{"compound": "pyrite-type ZnSe2", "system": "(110)-oriented surface, 4.4 Å film", "method": "DFT-PBE", "electron affinity (EA) [eV]": 4.22}
{"compound": "HgIn", "space_group": "R-3m", "system": "(11-20)-oriented surface, 5.6 Å film", "method": "PET-OMat-S (machine-learned potential)", "E_surf [J m⁻²]": 0.30}
{"compound": "ordered AlP0.5As0.5", "space_group": "Cm", "system": "(010)-oriented surface, 17.9 Å film", "method": "DFT-PBEsol", "calculated minimum direct band gap [eV]": 1.394}
{"compound": "LuZrPt4", "space_group": "C2/m", "method": "SevenNet-l3i5 (machine-learned potential)", "compression modulus [GPa]": 168}